Computed values

unmodified ruthenium (0001), ordered monolayer of the sulfonic acid C6H6O3S (R-SO3H → RSO3* + ½ H2, R = phenyl), 2-molecule cell, 4.54 molecules/nm² / rev-vdW-DF2 (remark: this kind of calculation missed its lab check) / monolayer thickness (top atom of the uncoated surface to top atom of the molecules, excluding H): 7.1 angstrom
unmodified titanium (0001), ordered monolayer of the carboxylic acid C5H10O2 (R-COOH → RCOO* + ½ H2, R = butyl), 2-molecule cell, 3.85 molecules/nm² / rev-vdW-DF2 (remark: this kind of calculation missed its lab check; r2SCAN+rVV10's magnetism here may be an artefact; a carboxylate has bent over, and binds through its carbon too; without spin, though the layer may be magnetic) / monolayer thickness (top atom of the uncoated surface to top atom of the molecules, excluding H): 5.6 angstrom
unmodified platinum (111), ordered monolayer of the phosphonic acid C11H25O3P (R-PO(OH)2 → RPO3H* + ½ H2, R = undecyl), 2-molecule cell, 4.28 molecules/nm² / rev-vdW-DF2 (remark: this kind of calculation missed its lab check) / monolayer thickness (top atom of the uncoated surface to top atom of the molecules, excluding H): 14.3 angstrom
bare Cu(100), ordered monolayer of the thiol C7H8S (R-SH → RS* + ½ H2, R = benzyl), 5.26 molecules per nm², 2 per cell / rev-vdW-DF2 (remark: this kind of calculation missed its lab check; without the metal adatoms that real thiolates bind) / monolayer thickness (top atom of the uncoated surface to top atom of the molecules, excluding H): 7.2 angstrom
unmodified palladium (111), ordered monolayer of the amine C6H7N (R-NH2 → RNH2*, R = phenyl), 2-molecule cell, 3.81 molecules/nm² / rev-vdW-DF2 (remark: this kind of calculation missed its lab check; r2SCAN+rVV10's magnetism here may be an artefact) / monolayer thickness (top atom of the uncoated surface to top atom of the molecules, excluding H): 5.0 angstrom
unmodified tantalum (110), ordered monolayer of the phosphonic acid C4H11O3P (R-PO(OH)2 → RPO3* + H2, R = butyl), 2-molecule cell, 5.21 molecules/nm² / rev-vdW-DF2 (remark: this kind of calculation missed its lab check) / monolayer thickness (top atom of the uncoated surface to top atom of the molecules, excluding H): 7.1 angstrom
clean rutile TiO$_2$(110), ordered monolayer of the sulfonic acid C8H18O3S (R-SO3H → RSO3* + H*, R = octyl, H* on a surface anion), 1-molecule cell, 2.61 molecules/nm² / rev-vdW-DF2 (remark: this kind of calculation missed its lab check; sensitive to the slab's thickness) / monolayer thickness (top atom of the uncoated surface to top atom of the molecules, excluding H): 6.9 angstrom
bare NiAl(110), ordered monolayer of the phosphonic acid C12H24F3O3P (R-PO(OH)2 → RPO3H* + ½ H2, R = 12,12,12-trifluorododecyl), 3.46 molecules per nm², 2 per cell / rev-vdW-DF2 (remark: this kind of calculation missed its lab check) / monolayer thickness (top atom of the uncoated surface to top atom of the molecules, excluding H): 14.2 angstrom